DFT results

| crystal | space group | system | theory | remark | result |
|---|---|---|---|---|---|
| ScGeSbSe4 | R3m | - | optB86b-vdW | doubtful: it includes the strain energy of another functional's geometry | formation energy -0.8 eV per atom |
| Ti4ZnInC2 | No. 187 | - | DFT-r2SCAN | - | density of states within about 0.2 eV of the Fermi level 0.534 states/eV per atom |
| Tl2BiAsTe4 | No. 10 | - | DFT-PBEsol | - | bulk modulus 37 GPa |
| Pb7STe6 | No. 166 | - | SG4 | - | calculated band gap 0.6 eV |
| KLa2TaS4O2 | P-1 | - | MACE-MPA-0 (machine-learned potential) | - | shear modulus (Hill average) 23.77 GPa; Young's modulus (Hill average) 61.52 GPa; Poisson's ratio (Hill average) 0.294; longitudinal speed of sound in a polycrystal 4.160 km/s; transverse speed of sound in a polycrystal 2.247 km/s; elastic Debye temperature 261.8 K |
| InGaB2N4 | Amm2 | - | vdW-DF-C09 | - | hole mass (harmonic mean over directions) 0.521 m_e |
| Hf3Mn2In | Cmmm | on the lattice of Hf3Ti2In | MACE-MPA-0 (machine-learned potential) | - | lowest optical phonon at the zone centre (negative if imaginary) 63.63 cm⁻¹ |
| ordered Hg0.5Zn0.5S | No. 31 | - | DFT (LDA) | - | lowest optical phonon at the zone centre (negative if imaginary) 24.46 cm⁻¹ |
| Na2KPS4 | No. 121 | - | DFT-r2SCAN | without LO-TO splitting | highest zone-center phonon frequency 536 cm⁻¹ |
| ScGaAlN3 | No. 107 | -1.6% uniaxial strain along [001] | DFT-HSE06 | - | calculated band gap 2.0 eV |
| ZrCu6Al | P4/mmm | on the lattice of ZrNi6Al | DFT-HSE06 | - | density of states within about 0.2 eV of the Fermi level 0.352 states/eV per atom |
| SrGa3 | No. 166 | - | DFT-PBEsol | - | resistivity times mean free path, ρλ (mean over directions) 16.52 10⁻¹⁶ Ω m²; resistivity times mean free path, ρλ (in the basal plane) 15.35 10⁻¹⁶ Ω m²; resistivity times mean free path, ρλ (along c) 19.51 10⁻¹⁶ Ω m²; Poisson's ratio (Hill average) 0.306; longitudinal speed of sound in a polycrystal 3.680 km/s; transverse speed of sound in a polycrystal 1.944 km/s |